Computed values

With B3PW91, we obtain for spinel ZnGa<sub>2</sub>O<sub>4</sub> (Fd-3m) a calculated maximum gap around the Fermi energy of 4.628 eV and a calculated energy gap between occupied and unoccupied states of 4.628 eV.
With evGW0@r2SCAN, we obtain for neutral Ge<sub>Hf</sub> (site 2 of 2) in Hf<sub>2</sub>TiGeO<sub>8</sub> (P2) (36-site supercell) a calculated maximum gap around the Fermi energy of 5.667 eV and a calculated energy gap between occupied and unoccupied states of 5.667 eV.
With PBEsol+U, we obtain for Bi<sub>Se</sub> in 2H-ZnSe (sublattice concentration 1/18) a calculated maximum gap around the Fermi energy of 0.757 eV and a calculated energy gap between occupied and unoccupied states of 0.000 eV. Experiment gives undoped ZnSe (wurtzite, P63mc) a band gap of 2.8 eV (300 K, direct).
Calculations on In<sub>2</sub>Te<sub>5</sub>(I) (Cc) with GW (G0W0@r2SCAN) yield a calculated maximum gap around the Fermi energy of 1.423 eV and a calculated energy gap between occupied and unoccupied states of 1.423 eV.
Calculations on RbAgC2 (P4/mmm) with DD-RSH-CAM yield a calculated maximum gap around the Fermi energy of 5.026 eV and a calculated energy gap between occupied and unoccupied states of 5.026 eV.
Calculations on As substituting for Ta in M-type LuTaO4 (C2/c) (1 in 4) with HSE06 yield a calculated maximum gap around the Fermi energy of 5.995 eV and a calculated energy gap between occupied and unoccupied states of 5.995 eV.
Calculations on neutral V<sub>O</sub> (site 4 of 4) in Rb<sub>4</sub>CuSi<sub>2</sub>O<sub>7</sub> (P-1) (28-site supercell) with HSE06 yield a calculated maximum gap around the Fermi energy of 1.802 eV, a calculated energy gap between occupied and unoccupied states of 1.802 eV, a total magnetization of the cell of 2 μB and a maximum local spin moment of 0.690 μB.
With HSE12s, we obtain for CdAl<sub>2</sub>Te<sub>4</sub> (P-42m) a calculated maximum gap around the Fermi energy of 2.230 eV and a calculated energy gap between occupied and unoccupied states of 2.230 eV.
Calculations on a neutral P vacancy (site 5 of 7) in Ga7AlP7As (Cm) (32-atom cell) with HSE06 yield a calculated maximum gap around the Fermi energy of 0.421 eV and a calculated energy gap between occupied and unoccupied states of 0.000 eV.
With HSE06, we obtain for As substituting for Se (4-fold site) in CaY2Se4 (P2/m) (1 in 16) a calculated maximum gap around the Fermi energy of 0.986 eV, a calculated energy gap between occupied and unoccupied states of 0.986 eV, a total magnetization of the cell of 1 μB and a maximum local spin moment of 0.522 μB.
With r2SCAN0, we obtain for neutral V<sub>S</sub> in CsBiSTe (R3m) (28-site supercell) (remark: doubtful) a calculated maximum gap around the Fermi energy of 1.805 eV.
Calculations on neutral V<sub>La</sub> in CaLaCuSSe<sub>2</sub> (Cmcm) (36-site supercell) with HSE06 (remark: doubtful: the run may have ended in a false, metastable or unconverged electronic or spin state) yield a calculated maximum gap around the Fermi energy of 1.634 eV and a calculated energy gap between occupied and unoccupied states of 0.000 eV.